Simulation summary

Ga3N2P (P3m1), neutral vacancy on the N sublattice (V(N)) (site 1 of 4), 36-atom supercell, referenced to the pure elements by DFT (PBE) (remark: doubtful: it includes the strain energy of another functional's geometry) -> formation energy 1.61 eV
(10-10) ZnO surface, 8.5 Å thick film by SevenNet-l3i5+D3(BJ) (machine-learned potential) -> surface energy 1.14 J/m2
CuSiO3 (Pmma), sheet, 1 layer by PBE+D3(BJ) (remark: not the ground state) -> magnetic moment 0.20 μB/atom
InAlO3 (R3c) by MACE-MPA-0 (machine-learned potential) -> formation energy -2.39 eV/atom
CdAl2O4 (I41/amd), In-on-Cd substitution (In(Cd)), 1/4 substitution by DFT (PBE) -> substitution energy 0.71 eV
SnSi2C3 (Imm2) by rev-vdW-DF2 -> density of states within about 0.2 eV of the Fermi level 0.272 states/eV per atom
Ge3Si3N8 (P-6), neutral Ge vacancy, 42-atom cell, from the pure elements by MACE-MPA-0+D3(BJ) (machine-learned potential) -> formation energy 9.25 eV
Zr2SnPtS8 (C2/m), atomically thin sheet, 2L by SevenNet-0+D3(BJ) (machine-learned potential) -> cleavage energy 0.45 J/m2
BiTeI (P3m1), sheet, 2 layers by PBE+D4 (remark: doubtful) -> electron affinity 3.84 eV
YScInN3 (I4mm), neutral vacancy on the N sublattice (V(N)) (next to 1 In, 4 Sc and 1 Y), 30-atom simulation cell by r2SCAN+rVV10 (remark: doubtful) -> net spin moment of the cell 0.111 μB, largest spin moment on one atom 0.012 μB
cubic Heusler Mn3Ge (Fm-3m) by DFT (PBE) (remark: doubtful) -> magnetic moment 0.26 μB/atom [experiment: Mn3Ge (D0_22, I4/mmm): saturation moment per atom = 0.23 μB (298 K, composition Mn3.4Ge)]
ordered Pb3Cd0.5Hg0.5SeTe3 (Imm2) by PET-OMat-S (machine-learned potential) -> shear modulus (Hill average) 12.33 GPa, Young's modulus (Hill average) 31.37 GPa, highest zone-centre vibration of the computed cell 134.4 cm⁻¹, energy of mixing from Pb3HgSeTe3 and Pb3CdSeTe3 in the Amm2 structure 0.106 meV/atom, Poisson's ratio (Hill average) 0.273, longitudinal speed of sound in a polycrystal 2.310 km/s
YScIn2N4 (P2/m) by DFT-LDA -> mean distance from In to its 6 nearest neighbours 2.329 Å
Ba2F2BrCl (P4mm), Se-on-Cl substitution (Se(Cl)), 1/4 substitution by PBE+D3(BJ) -> net spin moment of the cell 1 μB, largest spin moment on one atom 0.804 μB
wurtzite-stannite Cu2CdGeS4 (Pmn21), Br substituting for S (site 2 of 3), 12.5% Br by DFT (PBEsol) (remark: doubtful: the moment doesn't fit the electron count, so bands are partly filled on this k-mesh) -> net spin moment of the cell 0.534 μB, largest spin moment on one atom 0.074 μB
Ni3Al4 (C2/m), (001) surface, 13.6 Å film by AM05 -> work function 4.16 eV